Task: estimate the CCSD(T) with measured sublimation enthalpies and rev-vdW-DF2's formation energy of the solid result for the reaction Pt(MeCp)(CH3)3(g) + 1/2 Si2H6(g) → PtSi(s) + cyclo[C(CH2)CHCHCHCH](g) + 3/2 C2H4(g) + 7/2 H2(g).
Answer: reaction enthalpy at 298 K -0.57 eV

Task: estimate the RPBE//rev-vdW-DF2 result for CH3CN adsorbed on the Co/Si termination of CoSi(100) (remark: the same calculation in rev-vdW-DF2 missed its lab check on binding energies).
Answer: harmonic free energy of adsorption at 10 Pa (200 °C) 0.64 eV, harmonic free energy of adsorption at 10 Pa (300 °C) 0.89 eV and harmonic free energy of adsorption at 10 Pa (400 °C) 1.13 eV

Q: What does transition-state theory on ωB97M-V//r2SCAN+rVV10 with a CCSD(T) cluster correction give for the reaction Si2H6(g) + H* → SiH3* + SiH4(g) (exchange with a surface group; the molecule's Si atom gives one of its own H atoms to the leaving group, and takes the surface's) at a surface Si atom on H-terminated Si(110) (1.25 nm² cell) (remark: not checked against measurements)?
A: The log10 of the rate of crossing the barrier in s⁻¹ (from the gas at 1 Torr, per free site, 400 °C) is -10.0, the log10 of the rate of crossing the barrier in s⁻¹ (from the gas at 1 Torr, per free site, 600 °C) is -7.0, the log10 of the rate of crossing the barrier in s⁻¹ (from the gas at 1 Torr, per free site, 800 °C) is -5.0, the log10 of the rate of crossing the barrier in s⁻¹ (from the gas at 1 Torr, per free site, 1000 °C) is -3.6, the log10 of the rate constant of crossing the barrier in s⁻¹ (from the adsorbed state, 400 °C) is -2.2 and the log10 of the rate constant of crossing the barrier in s⁻¹ (from the adsorbed state, 600 °C) is 1.1.

Task: estimate the ωB97M-V//ωB97X-D3(BJ) result for the gas-phase ion-pair dissociation e⁻ + AlOI → AlI⁺ + O⁻ + e⁻ (remark: not checked against measurements).
Answer: thermochemical threshold energy at 0 K 11.58 eV

Q: What does CCSD(T)//ωB97X-D3(BJ) give for gas-phase ion-pair production with cation rearrangement (e⁻ + SnO(OH)2 → SnO(OH)⁺ + OH⁻ + e⁻) (remark: not checked against measurements)?
A: The thermochemical threshold energy at 0 K is 10.14 eV.

Task: estimate the r2SCAN+rVV10 + spin-orbit coupling result for Ti_ad on the Se-terminated surface of free-standing monolayer MoSSe (Janus 2H) (remark: such values missed their lab check).
Answer: transition level above valence band (+2/+1) -0.18 eV, transition level below conduction band (+2/+1) 1.77 eV and transition level relative to the vacuum level (+2/+1) -5.99 eV

Q: What does optB88-vdW//rev-vdW-DF2 give for Mo(cyclo-C(CHCH3)CHCHCHCH)* → Mo* + cyclo-C(CHCH3)CHCHCHCH* on Mo(110) (remark: this method puts whole depositions too far uphill)?
A: The reaction energy (each species adsorbed separately) is -0.12 eV.

Q: What does transition-state theory on ωB97M-V//r2SCAN+rVV10 give for the reaction Cl* + H* → HCl(g) (recombinative desorption) at the two atoms of one dimer (Si-Cl and Ge-H) on otherwise Cl-covered Si(001)-2×1 (2.36 nm² cell) (remark: r2SCAN+rVV10 missed its lab check on barriers; the products lie above the transition state)?
A: The log10 of the rate constant of crossing the barrier in s⁻¹ (400 °C) is -3.3, the log10 of the rate constant of crossing the barrier in s⁻¹ (600 °C) is 0.5, the log10 of the rate constant of crossing the barrier in s⁻¹ (800 °C) is 2.9 and the log10 of the rate constant of crossing the barrier in s⁻¹ (1000 °C) is 4.6.